{"compound": "TaN", "space_group": "P-62m", "system": "ε polymorph, pulled along [0001] with the five other stress components held at zero", "method": "DFT (r2SCAN)", "remark": "past the first instability in r2SCAN", "d(Ta–N) of the most stretched bond at tensile strain ε = 35% [Å]": 2.491, "d(Ta–N) of the most stretched bond at tensile strain ε = 37.5% [Å]": 2.517, "d(Ta–N) of the most stretched bond at tensile strain ε = 40% [Å]": 2.542}